A substitutional silver impurity at the silicon site (Ag_Si) in 4H-SiC (global-minimum configuration found for each charge state) was studied in DFT (r2SCAN) (remark: the spin is unsure; not checked against measurements), where its lowest principal value of the force dipole tensor at defect charge q = -1, Fermi level at the top of the valence band (positive when it dilates the crystal) equals 8.7 eV, its P2 (principal elastic dipole components ordered P1 ≤ P2 ≤ P3, positive = expansive), q = -1, EF = E_VBM equals 8.7 eV and its maximum principal elastic dipole, charge -1, EF − E_VBM = 0 (positive for expansion) equals 21.7 eV.